First-principles data

When ZrSeTe in I212121 (+1% uniaxial strain along [010]) is calculated with DFT-r2SCAN, the theoretical E_gap is 1.3 eV.
When SnSc3 in Pm-3m is calculated with PBEsol+SOC, the theoretical E_gap is 0.0 eV.